Q: What does transition-state theory on optB88-vdW//r2SCAN+rVV10 (no better than guessing on published processes) give for the initial uptake of trichloro(cyclopentadienyl)hafnium after the inhibitor aniline (100 Pa; a layer with a one-molecule gap in each cell wherever it stays) on bare W(110) vs. a-SiO2 (4.1 OH/nm²) (10 Pa precursor partial pressure) (remark: r2SCAN+rVV10 missed its lab check on sticking probabilities; first steps on ideal surfaces, not a film's selectivity; one patch of a glass that a learned potential made; the slab has a lower form; this approach missed its lab check on selectivity; uptake on SiO2 may be too low; uptake on W(110) may be too high)?
A: The log10 of the uptake rate on W(110) over that on SiO2 (150 °C) is 0.2, the log10 of the uptake rate on W(110) over that on SiO2 (250 °C) is 1.0 and the log10 of the uptake rate on W(110) over that on SiO2 (350 °C) is 1.7.